Computed values

LaAlxSc1−xO3 (x = 0.25)/BaxSr1−xTiO3 (x = 0.5) heterojunction, coherently strained to (001)-oriented Ba0.5Sr0.5TiO3 | a dielectric-dependent hybrid+SOC | valence band offset ΔE_v (positive if lower in Ba0.5Sr0.5TiO3): -0.298 eV | calculated band gap of LaAl0.25Sc0.75O3: 6.302 eV | calculated band gap of Ba0.5Sr0.5TiO3: 3.286 eV